ZrPtSi (space group P42/mmc) | SevenNet-0 (machine-learned potential) | energy relative to the F-43m order 218.2 meV/atom
TiHfSrBaO₆ (space group P4/nmm, tetragonal) | LAK (remark: doubtful: it includes the strain energy of another functional's geometry) | energy relative to the F-43m order 8.560 meV/atom
BaPbTiSnO6 (space group P42/mmc) | TPSS (remark: doubtful: it includes the strain energy of another functional's geometry) | energy relative to the F-43m order 1.155 meV/atom
PtMnSb (space group P4/nmm, tetragonal) | SCAN (remark: doubtful: it includes the strain energy of another functional's geometry) | energy relative to the F-43m order 325.9 meV/atom
NaBaZrBiO6 (space group P4/nmm) | DFT (PBEsol) (remark: doubtful: it includes the strain energy of another functional's geometry) | energy relative to the F-43m order -4.498 meV/atom
InNiAuMn (space group P4/nmm, tetragonal) | DFT-LDA (remark: doubtful: it includes the strain energy of another functional's geometry) | energy relative to the F-43m order 4.177 meV/atom
TiPbLiH₆ (space group P4/nmm, tetragonal) | rSCAN (remark: doubtful: it includes the strain energy of another functional's geometry) | energy relative to the F-43m order 19.25 meV/atom
InAlSb2 (space group R3m) | HSE06 hybrid DFT (remark: doubtful: it includes the strain energy of another functional's geometry) | energy relative to the F-43m order 0.054 meV/atom
CoMnS (space group P4₂/mmc, tetragonal) | SevenNet-l3i5 (machine-learned potential) | energy relative to the F-43m order 111.5 meV/atom
TaScSrBaO₆ (space group P4₂/mmc, tetragonal) | DFT (PBE) (remark: doubtful: it includes the strain energy of another functional's geometry) | energy relative to the F-43m order -1.851 meV/atom
AlAgPtRu (space group P4̄3m, cubic) | r2SCAN meta-GGA (remark: doubtful: it includes the strain energy of another functional's geometry) | energy relative to the F-43m order 3.529 meV/atom
LiCuS (space group P42/mmc) | DFT (PBEsol) | energy relative to the F-43m order 22.27 meV/atom
lithium zinc nitride (space group P4̄3m, cubic) | DFT (PBEsol) (remark: doubtful: it includes the strain energy of another functional's geometry) | energy relative to the F-43m order 69.46 meV/atom
ZrHfSrBaO₆ (space group P4/nmm, tetragonal) | DFT (PBEsol) | energy relative to the F-43m order 0.448 meV/atom
ScNaRbCsF₆ (space group P4₂/mmc, tetragonal) | DFT (PBE) | energy relative to the F-43m order -0.788 meV/atom
InAgKCsCl₆ (space group P4₂/mmc, tetragonal) | WC (remark: doubtful: it includes the strain energy of another functional's geometry) | energy relative to the F-43m order -0.783 meV/atom
PbCdPt (space group P4̄3m, cubic) | RPBE (remark: doubtful) | energy relative to the F-43m order 33.77 meV/atom
KSrZrNbO6 (space group P42/mmc) | DFT-LDA (remark: doubtful: it includes the strain energy of another functional's geometry) | energy relative to the F-43m order 8.413 meV/atom
TiRuSrBaO₆ (space group P4/nmm, tetragonal) | DFT (PBEsol) (remark: doubtful: it includes the strain energy of another functional's geometry) | energy relative to the F-43m order 12.71 meV/atom
WKCsF₆ (space group P4/nmm, tetragonal) | WC | energy relative to the F-43m order -7.009 meV/atom
GaCuSi (space group P4̄3m, cubic) | revPBE (remark: doubtful: it includes the strain energy of another functional's geometry) | energy relative to the F-43m order -16.98 meV/atom
YScAuGa (space group P-43m) | DFT (PBEsol) (remark: doubtful) | energy relative to the F-43m order -11.16 meV/atom